Ir8AgPtCu2 in Imm2, No. 44; DFT (LDA) (remark: doubtful: it includes the strain energy of another functional's geometry); formation energy: 0.25 eV/atom